r²SCAN run on LaCaN₃ in I4₁md finished: shear modulus μ = 59 GPa, elastic modulus (E) = 149 GPa